First-principles data

compound	system	method	MBO(C–Al) for the additional bond between reactants 1 and 2	sum of Hirshfeld charges on the atoms of the first reactant [e]
the reactant complex of the gas-phase ligand exchange Hf(CH3)Cl3 + Al(CH3)3 → Hf(CH3)2Cl2 + Al(CH3)2Cl	singlet	ωB97X-D3(BJ)	0.74	-0.13